1. NbNiSi [F-43m], -1.5% (111) biaxial strain: LDA cell volume per atom 14.2 Å3/atom
2. ordered Zr0.75Ti0.25S2 [I-42m]: MACE-MPA-0 (machine-learned potential) cell volume per atom 20.8 Å3/atom
3. GeSi5C5Sn [Cm]: PBE (remark: doubtful: it includes the strain energy of another functional's geometry) ΔHf 0.25 eV atom⁻¹
4. cubic AlSb, +1.5% (001) biaxial strain: GW (G0W0 from LDA) theoretical electronic band gap 1.34 eV [expt.: unstrained AlSb (zincblende, F-43m): band gap = 1.6 eV (0 K)]
5. MnBiSbTe4, nanosheet: MS2 ionisation energy 4.69 eV
6. Ga4PAs2Sb [Pmm2]: GFN1-xTB (tight binding) cell volume per atom 24.8 Å3/atom
7. ZrSeTe [P3m1]: LDA C13 15.76 GPa, C33 55.18 GPa, C44 19.19 GPa, νH 0.218
8. NbPt2Si3 [Pmc21]: r²SCAN cell volume per atom 15.3 Å3/atom
9. HfWCN [P3m1]: SevenNet-l3i5 (machine-learned potential) Voigt–Reuss–Hill shear modulus 105.0 GPa, E_Hill 283.3 GPa, C11 458.4 GPa, C12 234.1 GPa, C13 258.2 GPa, C33 403.9 GPa
10. W2MoO9 [Cmmm]: r²SCAN (remark: doubtful) mh* (harmonic average over directions) 1.859 m0
11. Sr2AgInO4 [P4/mmm]: SevenNet-0 (machine-learned potential) (remark: without LO-TO splitting) highest Γ-point phonon frequency 709 cm^-1
12. rhombohedral Sb: PBE (remark: doubtful) DOS near EF (about ±0.4 eV) 0.163 states/eV per atom